Simulation summary

Cu3MoAs2 (P-4m2) was studied in DFT-r2SCAN, where its mean atomic volume equals 14.6 A^3/atom.